crystal  symmetry  functional  remark  energy relative to the Cmcm structure [meV/atom]
ZrSi (zirconium monosilicide)  F-43m  WC  doubtful: it includes the strain energy of another functional's geometry  1479